Simulation summary

B1 Re3 (space group No. 63), at the r2SCAN equilibrium geometry, lattice constants ordered a < c < b | HSE06 + Boltzmann transport with a constant relaxation time (remark: the same calculation in r2SCAN missed its lab check on Hall coefficients for a constant mean free path; so anisotropic that a polycrystal's value can lie far from the mean) | ordinary low-field Hall coefficient R_H for B ∥ a at 295 K (negative for electrons) -1.86 ×10⁻¹⁰ m³/C | ordinary low-field Hall coefficient R_H for B ∥ b at 295 K (negative for electrons) -0.615 ×10⁻¹⁰ m³/C | low-field ordinary Hall coefficient R_H at 295 K for B ∥ c -0.814 ×10⁻¹⁰ m³/C | ordinary Hall effect (OHE) coefficient averaged over orientations at 295 K (weak field, negative for electrons) -1.10 ×10⁻¹⁰ m³/C